First-principles data

Compound; Space group; Functional; Mean distance from Pd to its 7 nearest neighbours [Å]
CoPdB2; P21/c; DFT (PBEsol); 2.267
La4Y6Pd3Pt; P1; DFT (PBEsol); 2.950